{"compound": "NbIrGe", "space_group": "Pnma, orthorhombic", "method": "DFT-r2SCAN", "abs(C_Q) for Ge [MHz]": 6.93, "frequency of the uppermost Ge NQR line [MHz]": 1.08}
{"compound": "Ba2MgCl6", "space_group": "P21/c, monoclinic", "method": "r²SCAN+rVV10", "abs(C_Q) for Mg [MHz]": 3.36, "frequency of the uppermost Mg NQR line [MHz]": 0.922}